According to HSEsol, HfNi2Si2 [Fmmm] has a V/N of 13 Å³/atom.
At the HSE06 level, Rb3RhH6 [Fm-3m] shows a calculated band gap of 4.6 eV.
At the PBEsol level, CsGaC2S6 [R-3] shows a bulk elastic modulus of 26 GPa.
At the PBEsol level, Cd3ZnS4 [P-43m] (at 1.5 GPa) shows a V/N of 23 Å³/atom.
According to r²SCAN, Ba3Bi2 [R-3] has a calculated density of 5.870 g/cm³, a mean nearest-neighbor separation of 3.532 angstrom, an a of 10.47 angstrom, a cell length c of 22.24 angstrom and a first-shell ⟨d⟩ at the Ba site of 3.893 angstrom.
According to HISS, VSnS3Se [Pm] has a largest atomic spin magnetic moment of 1.737 μ_B.
At the PET-OMat-S (machine-learned potential) level, L12 Pt3Pb [Pm-3m] shows a lowest ω_opt(Γ) (< 0 if imaginary) of 72.78 cm^-1.
At the r2SCAN+D3(BJ) level, MgCdZnSe2S [P1] (remark: doubtful: it includes the strain energy of another functional's geometry) shows a formation energy from the elements of -1.1 eV per atom.